DFT results

MgZn5Al (Pnma) by DFT (r2SCAN) → shortest Zn–Zn bond length 2.47 angstrom, minimum Zn–Al interatomic distance 2.51 angstrom, minimum Mg–Zn interatomic distance 2.92 angstrom
EuTiF6 (Fm-3m) by r2SCAN+U → mean local plus induced spin moment per Eu atom 6.99 μB
GaFe$_{7}$N$_{2}$ (Fm$\bar{3}$m, no. 225) by DFT (r2SCAN) → μ_0M_s 1.86 T, spin polarisation P(E$_{F}$) -73 %
Ir$_{3}$NiHf$_{4}$ (I4/mmm, no. 139) by DFT (r2SCAN) → free-carrier plasma frequency 4.68 eV, rms Fermi velocity ⟨v_F²⟩^(1/2) 4.40 ×10⁵ m/s, resistivity–mean free path product (ρλ) 10.5 ×10⁻¹⁶ Ω m², minimum plasma energy ħω_p 4.20 eV, ω$_{p}$,max 4.90 eV, product of resistivity and electron mean free path along the most favourable axis 9.68 ×10⁻¹⁶ Ω m²